Calculated properties

[r2SCAN-D4//PBE0-D3(BJ)] gas-phase reaction [In(iPr)3]2 → 2 In(iPr)3 (remark: the dimer is a loose pair): enthalpy of dissociation at 298 K = 46.6 kJ mol⁻¹
[r2SCAN+rVV10] wurtzite-phase Al0.67Sc0.33N(0001) layer between two aluminum (111) contacts held at the same potential, 12 cation planes thick, ordered alloy with zigzag chains of the rarer cation, fcc Al strained to fit the film, abrupt single-domain model, at the interface that the polarization points toward (remark: not checked against measurements; an electrode reconstructed): d(outermost film cations–first electrode plane) = 2.70 angstrom, intralayer buckling of the electrode's 1st layer = 0.08 angstrom, areal charge density σ of the nearer electrode half from Bader analysis = -2.95 e/nm², average Bader charge of the film's outermost N atoms = -2.24 e, maximum protrusion of film nitrogen beyond the film's outermost cations = -0.52 angstrom
[ωB97M-V//ωB97X-D3(BJ)] gaseous RhH⁻, doublet, anion of: rhodium monohydride: E_el(quartet) − E_el(doublet) = 0.65 eV
[rev-vdW-DF2] reaction Ru(dmbd)(CO)2* → Ru(CO)2* + dmbd* on Al-terminated RuAl(100), dmbd: 2,3-dimethylbutadiene (remark: this method puts whole depositions too far uphill): Δ_rE for separately adsorbed species = -0.71 eV